{"formula": "PbGeSi4", "sg": "P3m1", "xc": "PET-MAD-S 1.6 (machine-learned potential)", "shear modulus (Hill average) [GPa]": 37.82, "Young's modulus (Hill average) [GPa]": 95.23, "elastic constant C11 [GPa]": 117.2, "elastic constant C12 [GPa]": 38.47, "elastic constant C13 [GPa]": 35.57, "elastic constant C33 [GPa]": 139.9}
{"formula": "CaSrTi₂O₆", "sg": "Fm3̄m, #225", "xc": "LDA", "shear modulus (Hill average) [GPa]": 121.5, "Young's modulus (Hill average) [GPa]": 303.7, "elastic constant C11 [GPa]": 390.8, "elastic constant C12 [GPa]": 108.5, "elastic constant C44 [GPa]": 109.8}
{"formula": "Mg₃ZnO₄", "sg": "Pm3̄m, #221", "xc": "rigid-ion Morse (force field)", "lowest optical phonon at the zone centre (negative if imaginary) [cm⁻¹]": 187.0}
{"formula": "SrZrRu₆Si₄", "sg": "P6/mmm, #191", "case": "external pressure of 8 GPa", "xc": "GGA-PBEsol", "volume [Å³ per atom]": 15}